ZnPd6W (P4/mmm, tetragonal) by MACE-MPA-0 (machine-learned potential) -> elastic stiffness constant C44 102.9 GPa, ν_VRH 0.305, polycrystalline longitudinal elastic wave velocity v_l 4.898 km/s, isotropic aggregate V_S 2.592 km/s, Debye temperature from elastic constants 348.8 K
HfCu4Al3 (P4/mmm) by MS-B86bl -> volume 14 Å³ per atom
Sc2Rb2F4Br3Cl (I4mm, tetragonal) by PBEsol -> orientationally averaged effective hole mass (harmonic average) 1.430 m0, shear modulus (VRH average) 22.49 GPa, Hill Young's modulus E_H 57.29 GPa, maximum phonon frequency at Γ (simulation cell) 554.2 cm⁻¹, mixing enthalpy with respect to P4/mmm RbScF2Cl2 and P4/mmm RbScF2Br2 2.002 meV atom⁻¹, ν_VRH 0.274
Zr2As (P-62m, hexagonal), lattice fixed to that of Ti2As by LAK -> calculated E_gap 0.0 eV
AuRb4I2Cl (P2/m, monoclinic) by PBEsol -> bulk modulus B_0 12 GPa
AlCoVLi (F-43m, cubic), (001)-plane biaxial strain: +2.4%, cell clamped out of plane by vdW-DF-cx (remark: without LO-TO splitting) -> highest optical phonon frequency at Γ 500 cm⁻¹
BiAgOSe (P4/nmm, tetragonal) by LDA (remark: without LO-TO splitting) -> highest optical phonon frequency at Γ 411 cm⁻¹
Hg3SSeTe (Cm, monoclinic) by r2SCAN+D4 (remark: doubtful: it includes the strain energy of another functional's geometry) -> E_form -0.2 eV/atom
InLi2RbBr5Cl (P1, triclinic) by r²SCAN -> m_e* 0.78 m0
PbZr2GeS6Se2 (Cm, monoclinic), at p = 6 GPa by PBEsol0 -> calculated min. direct gap 1.755 eV
CdLiCsS2 (P3m1, trigonal) by PET-MAD-S 1.6 (machine-learned potential) -> volume 26 Å³ per atom
AuAg2 (Cmcm, orthorhombic), lattice fixed to that of Ag2In by r²SCAN -> bulk resistivity at room temperature 6 μΩ-cm
MnGe4 (Im-3m, cubic) by MACE-MPA-0 (machine-learned potential) -> volume 19 Å³ per atom
Ge5SSe3Te (R3m, rhombohedral), -1% equibiaxial strain in (0001) by PBEsol (remark: doubtful: it relaxed to a cell whose proportions differ from the given one's by over 8%) -> minimum optical phonon frequency ω_min at the Γ point (imaginary modes negative) 45.87 cm⁻¹
RhLiF4 (Cmmm, orthorhombic), under uniaxial strain of -1.2% in the [010] direction by SCAN -> calculated min. direct gap 2.118 eV
InPdRuMg (F-43m, cubic) by PET-OMat-S (machine-learned potential) -> E_form -0.3 eV/atom